Simulation summary

Hf2TaAg (space group Ama2, No. 40) by r2SCAN (remark: doubtful) => energy of mixing from Ta3Ag and Hf3Ag in the Pm-3n structure -15.02 meV/atom